Simulation summary

At the r2SCAN level, a (001) slab of PrMn2Si2 (I4/mmm, no. 139) shows a surface energy of 1.6 J/m2.